Li6NiCl8 (space group Fm-3m) was studied in MACE-MPA-0 (machine-learned potential), where its energy of formation equals -1.67 eV per atom.

ZrTaGe2 (space group Pmm2) was studied in MS2 (remark: doubtful: it includes the strain energy of another functional's geometry), where its energy of formation equals -0.38 eV per atom.

Within GGA-PBE, HgCd2O3 (space group Cm) is found to have an energy of formation of -0.74 eV per atom.

Within PET-OMat-S (machine-learned potential), Mn3Ni3AsP2 (space group P-6) is found to have an energy of formation of -0.48 eV per atom.

Ta4PI (space group P4mm) was studied in MACE-MPA-0 (machine-learned potential) (remark: doubtful: it includes the strain energy of another functional's geometry), where its energy of formation equals -0.20 eV per atom.

In3As2Sb (space group P2/m) was studied in rev-vdW-DF2 (remark: doubtful: it includes the strain energy of another functional's geometry), where its energy of formation equals -0.01 eV per atom.

Within GGA-PBE, FeLa2BiO6 (space group R-3) (remark: doubtful: it includes the strain energy of another functional's geometry) is found to have an energy of formation of -2.23 eV per atom.

ZrTiCu2 (space group Cm) was studied in MACE-MPA-0 (machine-learned potential), where its energy of formation equals -0.08 eV per atom.

Within WC, Sc3InGa2N6 (space group P3m1) (remark: doubtful: it includes the strain energy of another functional's geometry) is found to have an energy of formation of -1.27 eV per atom.

Within SCAN, Ca2TiSnO6 (space group P4/mmm) is found to have an energy of formation of -2.91 eV per atom.

ScTaAl2 (space group Pmn21) was studied in PET-OMat-S (machine-learned potential), where its energy of formation equals -0.19 eV per atom.

Within LAK, GdYPt2Bi2 (space group R3m) (remark: doubtful: it includes the strain energy of another functional's geometry) is found to have an energy of formation of -1.01 eV per atom.

Within PBE+U, NiZnCr3O8 (space group Cmc21) is found to have an energy of formation of -1.83 eV per atom.

Sn2GeSiTe8 (space group P-42m) was studied in GGA-PBE (remark: doubtful: it includes the strain energy of another functional's geometry), where its energy of formation equals 0.09 eV per atom.

Mg2CdCo3O6 (space group P3m1) was studied in GGA-PBE, where its energy of formation equals -1.33 eV per atom.

Hf3CoNi2P3 (space group Amm2) was studied in GGA-PBE, where its energy of formation equals -1.02 eV per atom.

Within MACE-MPA-0 (machine-learned potential), Li6S2ClI (space group P4/mmm) is found to have an energy of formation of -1.32 eV per atom.

TiTaSiGe (space group Pmmm) was studied in revTPSS (remark: doubtful: it includes the strain energy of another functional's geometry), where its energy of formation equals -0.46 eV per atom.

ScInBi2O6 (space group R3) was studied in MACE-MPA-0 (machine-learned potential), where its energy of formation equals -2.03 eV per atom.

niobium monophosphide (NbP) (space group P63/mmc) was studied in GGA-PBEsol, where its energy of formation equals -0.87 eV per atom.

NaCr4O8 (space group P1) was studied in PBE+U, where its energy of formation equals -2.11 eV per atom.

Within GGA-PBEsol, HfZrS2Se2 (space group P1) (P1 ordered phase, 50% dissimilar pairs) is found to have an energy of formation of -1.07 eV per atom.

Within PET-OMat-S (machine-learned potential), W2IrPt (space group Pmm2) is found to have an energy of formation of -0.28 eV per atom.

NbW2Ge3Si3 (space group I4mm) was studied in optB88-vdW, where its energy of formation equals -0.08 eV per atom.

Pb4Ga (space group I4/mmm) was studied in PET-MAD-S 1.6 (machine-learned potential), where its energy of formation equals 0.07 eV per atom.

Within r²SCAN+rVV10, TiTaC2 (space group P4/mmm) is found to have an energy of formation of -0.97 eV per atom.

Within rev-vdW-DF2, Al2TeSe (space group P-6m2) is found to have an energy of formation of -0.53 eV per atom.

Hf2CSi (space group R-3m) was studied in PET-OMAD-S (machine-learned potential), where its energy of formation equals -0.81 eV per atom.

Within GGA-PBEsol, Au4Ge3Si3 (space group P-6m2) is found to have an energy of formation of 0.16 eV per atom.

Within PET-MAD-S 1.6+D3(BJ) (machine-learned potential), zinc-blende ZnS is found to have an energy of formation of -1.06 eV per atom. In experiments on it, the formation enthalpy is -206 kJ/mol (sphalerite, 298 K).

Ho2Mn4Tl5 (space group P21/m) was studied in GGA-PBE, where its energy of formation equals 0.22 eV per atom.

Within WC, Rb4LiF5 (space group R-3m) is found to have an energy of formation of -2.76 eV per atom.